DD-r2SCANH gives Sr$_2$Sc$_2$O$_5$ in P4/mmm a computed minimum direct band gap of 4.518 eV.

r2SCAN gives Lu$_4$CO$_3$ in Cmmm a volume of 13.3 A^3/atom.

PBEsol gives YLuIn$_2$Al$_4$ in P4/mmm a calculated density of 6.248 g/cm^3, an average nearest-neighbour interatomic distance of 3.025 Å, an a of 4.336 Å, a length of lattice vector c of 8.501 Å and an average Lu-site bond length (12 nearest neighbors) of 3.031 Å.

PBEsol gives CaLaSe$_2$ in P4/mmm (ε$_{biax}$ = +1.5% in the (001) plane) a density of states within about 0.2 eV of the Fermi energy of 0.360 states/eV per atom, a mean Fermi speed of 6.774 10⁵ m/s, a strain energy of 5.788 meV atom⁻¹ and an average in-plane normal stress (+ tensile, − compressive) of 2.382 GPa.

vdW-DF-C09 gives PtPd2Zn6 in C2/m a density of states within about 0.2 eV of the Fermi energy of 0.248 states/eV per atom.

HSE06 gives SrZnSi2O6 in R-3 (on the lattice of SrZnC2O6) an average nearest-neighbour interatomic distance of 1.853 Å and an average Si-site bond length (3 nearest neighbors) of 1.757 Å.

AM05 predicts that Mn3CoIn4 in P4/mmm has a net magnetization of 1.06 μ_B/atom.

HSE06 gives HfVO$_4$ in C2/m a net magnetization of 0.17 μ_B/atom.

HSE06+D3(BJ) gives ZrPtS$_3$Se in Cm (constrained to the ZrSnS$_3$Se lattice) a computed minimum direct band gap of 1.348 eV.

r2SCAN gives a freestanding sheet of CuCl$_2$ (uniaxial strain of -1.2% in the sheet plane, transverse to the shortest primitive vector) (remark: doubtful) a highest spin moment of any atom of 0.552 μB.

r2SCAN gives ScBiO2 in R-3m (on the lattice of LuBiO2) an average nearest-neighbour interatomic distance of 2.279 Å and an average Sc-site bond length (6 nearest neighbors) of 2.220 Å.

PBEsol+DMFT gives CaMnAu$_2$ in Fm$\bar{3}$m a largest long-lived d-shell local moment in the paramagnetic state of 3.845 μB and a largest instantaneous d-shell moment m$_{inst}$ of 3.905 μB.